DFT results

[MACE-MPA-0 (machine-learned potential)] W5Ta3N8 (space group C2/m, monoclinic): Debye temperature derived from elastic moduli = 520.1 K